Simulation summary

- In₂GaAs₃ (P3m1), (112̄0)-oriented surface, 8.5 Å film: LDA ionization energy 5.11 eV